Formula, Space group, Case, Functional, Nearest-neighbor distance averaged over all atoms [angstrom], Slab thickness between the outermost nuclei [angstrom], Minimum atomic pair distance r_min [angstrom]
BaGeIn2Si (100), "I4mm, #107", 9.2 Å thick film, DFT (PBEsol), 2.839, 7.544, 2.570